Within r²SCAN+rVV10, Rb5O2F (space group Cmcm) is found to have a main component Vzz of the EFG tensor at O of -0.69 ×10²¹ V/m², a ηQ(O) of 0.58, an absolute value of eQV_zz/h at the oxygen nucleus of 0.427 MHz, a highest O NQR frequency of 0.121 MHz, a main component Vzz of the EFG tensor at F of 0.81 ×10²¹ V/m² and a ηQ(F) of 0.84.
The 121Sb Mössbauer spectrum of CaSbSe2F (space group P4/nmm) was studied in r²SCAN+rVV10, where its Sb isomer shift δ (vs. InSb) equals -5.61 mm/s, its Sb quadrupole interaction eQV_zz equals 6.00 mm/s, its main component Vzz of the EFG tensor at Sb equals -13.7 ×10²¹ V/m² and its ηQ(Sb) equals 0.00.
YMgNi2Ge2 (space group P-3m1) was studied in r2SCAN (remark: metallic, and in good metals electrons carry most of the heat), where its bulk-to-shear modulus ratio equals 1.84, its longitudinal speed of sound equals 5.50 km s⁻¹, its transverse acoustic velocity equals 3.09 km s⁻¹, its Debye sound velocity vD equals 3.44 km s⁻¹, its T_Debye equals 404 K and its κ_min equals 1.0 W m⁻¹ K⁻¹.
IrY2O6 (space group P21/c) was studied in r2SCAN, where its mh* (3° from c) equals 2.3 m_e, its hole effective mass along b equals 4.5 m_e and its hole effective mass at 3° from the a* axis equals 15 m_e.
Within r2SCAN, Ni3Ga (space group P63/mmc) is found to have an absolute value of eQV_zz/h at the gallium nucleus of 3.87 MHz and a highest Ga NQR frequency of 1.99 MHz.
Within r2SCAN, WK3Rb2O6 (space group C2/m) is found to have a nearest-neighbour W–O distance of 1.93 angstrom, a nearest-neighbour K–O distance of 2.62 angstrom and a nearest-neighbour Rb–O distance of 2.79 angstrom.
PdNi3Ti2HfAs4 (space group Pm) was studied in r2SCAN, where its density of states at the Fermi level with spin-orbit coupling equals 0.17 per eV per atom.
SnTeSe (space group C2/m) was studied in HSE06, where its calculated smallest direct gap equals 0.50 eV, its calculated band-gap energy (incl. SOC) equals 0.19 eV and its calculated Eg^dir (with SOC) equals 0.50 eV.
Tl2SnClF5 (space group I4mm) was studied in r²SCAN+rVV10 shifted to the HSE06 gap, where its RI at 589 nm (polarization ⊥ c) equals 1.81 and its refractive index along the c axis at 589 nm equals 1.80.
GaIr2LaCa (space group Imm2) was studied in r2SCAN, where its interband imaginary permittivity ε″ at 0.5 eV equals 26, its interband imaginary permittivity ε″ at 0.75 eV equals 37, its interband imaginary permittivity ε″ at 1 eV equals 30, its interband imaginary permittivity ε″ at 1.25 eV equals 27, its interband imaginary permittivity ε″ at 1.5 eV equals 24 and its interband imaginary permittivity ε″ at 2 eV equals 14.
Within HSE06, HgBaP2O7 (space group P-1) is found to have a calculated smallest direct gap of 4.03 eV, a calculated band-gap energy (incl. SOC) of 3.93 eV and a calculated Eg^dir (with SOC) of 3.97 eV.
Ag2RuLa3 (space group Immm) was studied in r2SCAN, where its λ at the reflectance dip equals 510 nm and its R at the reflectance dip equals 48 %.
Within r2SCAN, β-SrGeP2O8 is found to have a Ge 4s orbital occupancy per atom of 0.6, an occupied Ge 4s band center relative to the valence band maximum of -9.70 eV, a Ge 4p orbital occupancy per atom of 1.0, an occupied Ge 4p band center relative to the valence band maximum of -6.66 eV, a P 3p orbital occupancy per atom of 1.1 and an occupied P 3p band center relative to the valence band maximum of -5.19 eV.
IrCoTe6 (space group R-3) was studied in r2SCAN, where its Fermi-level DOS projected onto Co 3d orbitals (per eV per Co atom) equals 0.40, its Fermi-level DOS projected onto Ir 5d orbitals (per eV per Ir atom) equals 0.31, its Fermi-level DOS projected onto Te 5s orbitals (per eV per Te atom) equals 0.025 and its Fermi-level DOS projected onto Te 5p orbitals (per eV per Te atom) equals 0.34.
Co2AsP (space group P21/m) was studied in r2SCAN, where its atomic volume equals 12.3 A^3/atom.
Within r2SCAN, AgTaS2 (space group P63/mmc) is found to have a calculated band-gap energy (incl. SOC) of 0.00 eV.